Simulation summary

At the r²SCAN+rVV10 level, rhombohedral KNdS2(10-14) grown on monoclinic Ga2O3(100) shows an interface separation energy of 0.485 J/m^2, a smallest cross-interface atomic separation of 2.44 Å and a potential step due to the interface dipole of -0.805 eV. At the r²SCAN+rVV10 level, hexagonal Sr(0001) grown on orthorhombic Cu2SnTe3(101) shows an interface separation energy of 1.38 J/m^2, a smallest cross-interface atomic separation of 3.08 Å and a contact potential difference V_CPD of -1.64 eV. According to r²SCAN+rVV10, Fm-3m HfO2(111) on Fm-3m MgO(100) has an interface separation energy of 0.979 J/m^2, a smallest cross-interface atomic separation of 2.08 Å and a potential step due to the interface dipole of 0.948 eV. At the a dielectric-dependent hybrid + spin-orbit coupling level, K0.5Ag0.5NbO3/SrHf0.75Sn0.25O3 on PrScO3(001) shows a valence band step from SrHf0.75Sn0.25O3 to K0.5Ag0.5NbO3 of 0.919 eV, a calculated band gap Eg of K0.5Ag0.5NbO3 of 2.70 eV and a calculated band gap Eg of SrHf0.75Sn0.25O3 of 6.78 eV.